First-principles data

Within RPBE//r2SCAN+rVV10, the etch step (*Si)3Si(OH) + H2O(g) → (*Si)2Si(OH)2 + *SiH (H2O breaking the Si-Si back bond) on (111)-oriented silicon in which every top surface atom carries one H atom (supercell cross-section 1.15 nm²) (remark: r2SCAN+rVV10 missed its lab check on barriers) is found to have an activation barrier (from the adsorbed state) of 2.21 eV, a transition-state energy (relative to the separated reactants) of 2.04 eV and a reverse barrier of 1.59 eV.
The reaction O-HfCl3* + MeOH → O-HfCl2(OMe)* + HCl (co-reactant's ligand exchange; following O-H* + HfCl4 → O-HfCl3* + HCl; the grafted Hf is bonded to one O and one OH of the surface) on α-cristobalite SiO2(101) terminated by 4.9 non-geminal single silanol groups per nm² (periodic surface cell, 1.63 nm²) was studied in RPBE//r2SCAN+rVV10 (remark: r2SCAN+rVV10 missed its lab check on barriers), where its activation barrier (from the adsorbed state) equals 0.89 eV, its transition-state energy (relative to the separated reactants) equals 0.44 eV, its reverse barrier (from the adsorbed products) equals 0.22 eV and its overall barrier (largest rise from any state to a later one, desorption included) equals 0.89 eV.
The reaction Si2H6(g) → SiH3* + SiH3* (dissociative adsorption; SiH3 goes to the Ge atom and SiH3 to the Si atom) at neighbouring atoms of two dimers in one row (bare Si and bare Ge) on otherwise H-covered Si(001)-2×1 (2.36 nm² cell) was studied in HSE06-D3(BJ)//r2SCAN+rVV10 (remark: r2SCAN+rVV10 missed its lab check on barriers), where its activation barrier (from the adsorbed state) equals 0.37 eV, its transition-state energy (relative to the separated reactants) equals -0.29 eV, its reverse barrier equals 2.51 eV and its overall barrier (largest rise from any state to a later one) equals 0.37 eV.
Within r2SCAN+rVV10, the reaction [C4H9S]* + Ru(EtCp)2 → EtCp* + [C4H9S]Ru(EtCp) (Ru(EtCp)2 = bis(ethylcyclopentadienyl)ruthenium) at a full inhibitor layer of butanethiol (bound by BuSH → C4H9S* + ½ H2; 5.6 per nm²) on clean TiN(100) surface (simulation cell cross-section 1.78 nm²) (remark: not checked against measurements; from a constrained structure, not a true saddle; its electronic state is in doubt; the reference layer relaxed to a lower form) is found to have an activation barrier (from the adsorbed state) of 7.73 eV.
Within ωB97M-V//r2SCAN+rVV10, the reaction N-AlMeCl* + NH3 → N-AlCl(NH2)* + CH4 (co-reactant's ligand exchange; following N-H* + AlMe2Cl → N-AlMeCl* + CH4; the grafted Al is bonded to one N and two NH2 of the surface) on β-Si3N4(0001) with 6.0 NH2 and 6.0 NH per nm² (1.50 nm² cell) (remark: r2SCAN+rVV10 missed its lab check on barriers) is found to have an activation barrier (from the adsorbed state) of 1.61 eV, a transition-state energy (relative to the separated reactants) of 1.22 eV and a reverse barrier (from an intermediate) of 2.63 eV.